Computed values

Formula	Symmetry	Case	Method	Result
MnFe2In3	Cmmm	-	PBEsol	atomic volume 16.0 A^3/atom
orthorhombic Al6CoIr2Ti3	No. 65	at 20 GPa	SCAN	near-Fermi-level density of states (DOS, window half-width ≈ 0.4 eV) 0.538 states/eV per atom
orthorhombic PtRhVW	No. 47	-	LDA	near-Fermi-level density of states (DOS, window half-width ≈ 0.2 eV) 0.542 states/eV per atom; average Fermi velocity 5.937 10⁵ m/s
trigonal Bi2CoO6	No. 162	+2.4% uniaxial strain along [0001], other dimensions held	r²SCAN	calculated bandgap energy 0.00 eV